## the reaction CH3CH2OH* → CH2CH2OH* + H* on Ru(0001) precovered with 2.9 CH2CHCH2 per nm², 1.02 nm² cell
RPBE//rev-vdW-DF2 results
remark: the reactant is unbound in this method, so this means little
activation energy from the adsorbed reactant: 1.34 eV

## reaction Rh(Me-amd)(CO)2* → Rh(CO)2* + Me-amd* on Rh(111) precovered with 1.9 Me-amd per nm², 1.57 nm² cell, Me-amd: N,N'-dimethylacetamidinate
RPBE//rev-vdW-DF2 results
remark: the saddle has no imaginary mode on a rigid slab; the saddle is mainly another motion than the bond's breaking
activation energy from the adsorbed reactant: 0.02 eV
transition-state energy relative to the gas-phase reactant: 0.01 eV

## Mo(N(CH3)2)4* → Mo(N(CH3)2)3* + N(CH3)2* step on C-covered Mo(321) (7.2 C atoms per nm²), periodic surface cell of 1.67 square nanometres
r²SCAN+rVV10//rev-vdW-DF2 results
remark: the same calculation in rev-vdW-DF2 missed its lab check on clean surfaces' barriers; the surface itself rearranges; an adsorbed state may be short-lived
activation energy from the adsorbed reactant: 0.15 eV